{"formula": "K4Bi3SbS4Se4", "sg": "Cm", "xc": "GW (G₀W₀@PBEsol)", "theoretical VBM–CBM gap [eV]": 1.62}